First-principles data

triclinic AgTi₄P₆O₂₄ (001) (P-1, #2), top layer Ti (out of TiO₂), then 2 O (out of TiO₂) and O, from the bulk band edges by r²SCAN -> E_vac − E_VBM 8.49 eV
monoclinic UPb₂TeO₈ (010) (P2₁/c, #14), top layer O, then Pb, from the bulk band edges by r²SCAN -> E_vac − E_VBM 6.60 eV
Cr2TiTe4 (C2/m), (100) surface, ending in Te over Cr by r²SCAN+rVV10 -> work function φ 5.05 eV
2H-vanadium disulfide (P6₃/mmc, #194) by r²SCAN+rVV10 -> E above hull 56 meV/atom, crystal binding energy relative to isolated atoms 4.70 eV per atom, mass density 3.27 g cm⁻³
LaCuMgFeO6 (Pc), (010) surface, ending in O over O and La, from the bulk band edges by HSE -> electron affinity (EA) 5.33 eV
tetragonal CH₅B₉Br₅Cs (001) (P4/nmm, #129), top layer H, then C, 4 H, 4 B and 4 B, from the bulk band edges by r²SCAN+rVV10 -> electron affinity (EA) 2.42 eV
orthorhombic Au₃Sc (010) (Pmmn, #59), top layer a half layer of Au, then ScAu by r²SCAN -> E_surf 1.20 J/m2
zircon-type LuVO4 (I41/amd), O vacancy, in the growth that favours it most by r²SCAN with HSE06 band edges (remark: further charges may be stable) -> formation energy (charge +1, Fermi level at VBM) -1.11 eV, formation energy (charge 0, Fermi level at VBM) 2.48 eV
monoclinic MgCu₂SiSeS₃ (Cm, #8), N at the S position (NS), Wyck. 2a, frac. coords. 0.89 0 0.73, most defect-favoring growth limit by r²SCAN with HSE06 band edges (remark: further charges may be stable) -> formation energy (charge 0, Fermi level at VBM) 2.39 eV, formation energy (charge -1, Fermi level at VBM) 3.16 eV
monoclinic Al₂InAs₃ (Cc, #9), As-on-In antisite defect (AsIn) by DD-RSH-CAM -> (-/2-) thermodynamic transition level above the valence band edge 2.15 eV, (-/2-) thermodynamic transition level below the conduction band edge 0.02 eV
orthorhombic ordered Mg₀.₅Zn₀.₅S (110) (Pmc2₁, #26), top layer MgZnS₂, then MgZnS₂ by r²SCAN -> occupied surface-state level above the bulk VBM 0.16 eV, directionally averaged tensile surface stress 0.0 N/m
α-quartz germanium dioxide, interstitial Ar (Arᵢ) diffusion, charge state 0 by RPA+ on r²SCAN's orbitals (remark: this method missed its lab check) -> activation energy for migration along [0 0 1] 0.25 eV
monoclinic WNiLaNaO₆ (100) (P2₁/m, #11), top layer 2 O, then O and Na by r²SCAN+U -> on-site magnetic moment μ of the outermost Ni atoms 1.59 Bohr magnetons
orthorhombic ScSbTe₃ (001) (Pnma, #62), top layer Te, then Sb by r²SCAN+rVV10 -> Te surface-atom displacement along the outward normal, referenced to the slab center 0.06 angstrom
orthorhombic Mg₃SeS₂ (103) (Immm, #71), top layer Mg₃SeS₂, then Mg₃SeS₂ by r²SCAN -> E_surf 0.45 J/m2
rhombohedral Al₄Hf₂C₅ (R-3m, #166) by r²SCAN -> shortest Al–C bond length 1.93 angstrom, shortest Hf–C bond length 2.34 angstrom
CsCl-type CuGd (110), top layer CuGd, then CuGd by r²SCAN -> directionally averaged tensile surface stress 1.4 N/m
monoclinic Zn₂MgSe₃ (Cc, #9), Mg vacancy (VMg) by r²SCAN with HSE06 band edges -> unpaired-spin count for q = -1 1, unpaired-spin count for q = -2 0.00
wurtzite aluminum nitride (P6₃mc, #186), Ti at the Al position (TiAl) by HSE -> (+/0) thermodynamic transition level above the valence band edge 3.53 eV, (+/0) thermodynamic transition level below the conduction band edge 2.07 eV, (0/-) thermodynamic transition level above the valence band edge 4.88 eV, (0/-) thermodynamic transition level below the conduction band edge 0.71 eV
4H-silicon carbide (P6₃mc, #186), As–vacancy pair moving on the Si sublattice, charge state -2, unpaired electrons: 1 by HSE -> 2D migration barrier in the (0 0 1) plane 3.00 eV, maximum saddle-point energy of jumps in which the solute moves 2.56 eV
orthorhombic GaYBa₂Te₅ (Cmc2₁, #36), Tm at the Y position (TmY), at the allowed chemical potentials that minimize its formation energy by r²SCAN+rVV10 with HSE06 band edges -> defect formation enthalpy with the Fermi energy at midgap 0.07 eV
rhombohedral ordered ZnTe₀.₂₅Se₀.₇₅ (R3m, #160), Al at the Zn position (AlZn), 3a (0, 0, 0) by HSE -> (+/0) thermodynamic transition level above the valence band edge 1.50 eV, (+/0) thermodynamic transition level below the conduction band edge 0.02 eV
Mg2Pt3O8 (C2/m), Pt on Mg's site by r²SCAN with HSE06 band edges -> zero-phonon line for electron capture in charge state +1 1.74 eV, E_rel (e⁻ capture at q = +1) 0.34 eV, ⟨ħω⟩ (e⁻ capture, initial q = +1) 44 meV, Huang–Rhys factor S (lower bound, electron capture, q = +1) 7.8, configuration-coordinate crossing-point barrier for electron capture by the +1 charge state 1.41 eV, photoluminescence peak energy for radiative recombination of a conduction-band electron with the defect in charge state +1 1.39 eV
2H-tungsten disulfide (P6₃/mmc, #194), Sb at the W position (SbW) by r²SCAN+rVV10 with HSE06 band edges -> unpaired-spin count for q = 0 1, unpaired-spin count for q = -1 0.00, unpaired-spin count for q = -2 1
1T-titanium ditelluride, dilute P solute by r²SCAN+rVV10 (remark: it replaces Te; with a chemical potential of -0.6 eV for the replaced atom) -> solution energy relative to the elemental solute 0.01 eV
rhombohedral ordered Hf₀.₅Zr₀.₅N (0001) (R-3m, #166), top layer a half layer of Zr, then N by r²SCAN -> work function φ 3.86 eV
monoclinic Mo₃Bi₁₀O₂₄ (C2, #5), Mo-on-Bi antisite defect (MoBi), Wyckoff position 4c at (0.24, 0.48, 0.81) by r²SCAN with HSE06 band edges (remark: From another starting structure this defect rearranged the whole cell, so a lower form exists, its energies are upper limits, and its levels may be wrong) -> zero-phonon line energy E_ZPL for capture of a hole by the defect with charge 0 2.51 eV, reorganization energy for hole capture by the q = 0 defect 0.87 eV, mean phonon energy ħω for hole capture at q = 0 63 meV, crossing-point barrier for nonradiative multiphonon hole capture by the center in charge state 0 0.76 eV, emission peak energy for radiative hole capture in charge state 0 1.63 eV, emission linewidth at 300 K for hole capture by the 0 charge state 0.60 eV
cubic ordered In₀.₈₇₅Al₀.₁₂₅P (F-43m, #216), Si at the Al position (SiAl), at the allowed chemical potentials that minimize its formation energy by r²SCAN+rVV10 with HSE06 band edges -> defect formation enthalpy with the Fermi energy at midgap 0.25 eV
orthorhombic potassium tritelluride (K₂Te₃) (Pnma, #62), H interstitial (Hᵢ) by HSE -> (+/-) thermodynamic transition level above the valence band edge 0.76 eV, (+/-) thermodynamic transition level below the conduction band edge 0.50 eV
B1 dysprosium arsenide, neutral As vacancy (VAs), arsenic chemical potential at its upper limit by r²SCAN -> defect formation energy 3.72 eV
tetragonal Mn₈N (101) (I4/mmm, #139), top layer N, then 3 Mn and, on the other side, top layer 3 Mn, then Mn by r²SCAN -> mean E_surf 1.45 J/m2, isotropic part of the mean tensile surface stress -0.2 N/m
orthorhombic Zn₁₀LaSr (011) (Pmmm, #47), top layer a half layer of Zn, then 4 Zn and, on the other side, top layer a half layer of Zn, then SrLaZn₂ by r²SCAN -> mean E_surf 1.10 J/m2, isotropic part of the mean tensile surface stress 0.5 N/m